Computed values

Compound & Symmetry & Case & measured & Method & Remark & Result \\
\hline
VSnTaS6 & P3m1 & - & - & HSE06 hybrid DFT & - & computed electronic band gap 0.00 eV \\
ZnNi₆Mo & P4/mmm & - & - & DFT (PBEsol) & - & single-crystal elastic constant C44 144.6 GPa; Poisson's ratio νH in the Hill approximation 0.294; polycrystalline longitudinal elastic wave velocity vl 6.218 km s⁻¹; shear sound speed (polycrystalline) 3.357 km s⁻¹; elastic-constant Debye temperature TD 499.3 K \\
Mn2CoGa & F-43m & +2.4% biaxial strain in the (001) plane & - & PBEsol+SOC & - & DOS near EF (about ±0.2 eV) 1.069 states/eV per atom; maximum site-projected spin moment 3.112 μB; largest single-atom μ_orb (magnitude) 0.059 μB \\
Cd₃SrO₄ & Pm-3m & - & - & optB86b-vdW & - & DOS near EF (about ±0.2 eV) 0.159 states/eV per atom \\
InGa3NSb3 & Cm & - & - & r2SCAN meta-GGA & - & formation enthalpy 0.15 eV atom⁻¹ \\
MgLi₂Br₄ & Cmmm & +0.75% shear deformation between [100] and [001] & - & HSE06 hybrid DFT & without LO-TO splitting & maximum zone-center phonon frequency (no LO-TO splitting) 334 cm-1 \\
Co₃WTi₄ & P4/mmm & - & - & SevenNet-l3i5 (machine-learned potential) & - & formation enthalpy -0.37 eV atom⁻¹ \\
BiNb₂Li₃O₉ & P-3m1 & - & - & MACE-MPA-0 (machine-learned potential) & - & mean atomic volume 13.5 Å^3/atom \\
WAlScO₆ & P-31c & - & - & BEEF-vdW & - & directionally averaged hole effective mass (harmonic mean) 2.213 m_0; isotropic shear modulus μ (Hill approximation) 87.72 GPa; aggregate Young's modulus Y (VRH) 223.8 GPa; single-crystal elastic constant C11 331.2 GPa; single-crystal elastic constant C12 133.3 GPa \\
La₂Ag₂SiZn & P3m1 & - & - & HSE03 & - & computed electronic band gap 0.00 eV \\
Mo2RhNi & Pmmm & - & - & DFT (PBEsol) & - & shear sound speed (polycrystalline) 3.458 km s⁻¹; elastic-constant Debye temperature TD 482.4 K \\
Ti₃Zr & Cmcm & - & - & DFT-LDA & - & DOS near EF (about ±0.2 eV) 1.296 states/eV per atom \\
aluminum arsenate & P3₁21 & (0001) in-plane biaxial strain of +1.5%, no out-of-plane cell relaxation & - & HSE06 hybrid DFT & without LO-TO splitting & maximum zone-center phonon frequency (no LO-TO splitting) 1049 cm-1 \\
Mo₃TaZr₂ & P2/m & - & - & DFT (PBEsol) & - & min. optical phonon freq. at Γ (imag. as negative) 82.10 cm-1; electron-phonon interaction constant lambda 0.872; electron mean free path at 300 K 3.487 nm \\
PbSiGe6 & I-4 & - & - & HSE06 hybrid DFT & - & mean atomic volume 24.4 Å^3/atom \\
hawleyite (cadmium sulfide) & - & +2.25% shear deformation between [001] and [110] & unstrained CdS (sphalerite, F-43m): band gap = 2.4 eV & SCAN0 & - & computed Eg (direct) 2.936 eV \\